Calculated properties

amorphous HfO2 with 6.7 OH/nm², reaction Ge2H6 → GeH2(GeH3)* + H*, 1.19 nm² cell, gas at 10 Pa
functional: transition-state theory on optB88-vdW//r2SCAN+rVV10
remark: r2SCAN+rVV10 missed its lab check on sticking probabilities; one patch of a glass that a learned potential made; other bonds change too; the product can fall back, so it assumes a further step that takes 1 s; the product is barely a minimum; with estimated vibrations
log10 of the net rate per site in s⁻¹ at 150 °C, ignoring competing reactions: -22.4
log10 of the net rate per site in s⁻¹ at 250 °C, ignoring competing reactions: -20.6
log10 of the net rate per site in s⁻¹ at 350 °C, ignoring competing reactions: -19.4
log10 of the net rate per site in s⁻¹ at 450 °C, ignoring competing reactions: -18.5